PET-OMat-S (machine-learned potential) predicts that SrNb2C2 in P2/m, No. 10 has a formation energy of 0.08 eV/atom.

WC predicts that WMoP3As in Cm, No. 8 (remark: doubtful: it includes the strain energy of another functional's geometry) has a formation energy of -0.45 eV/atom.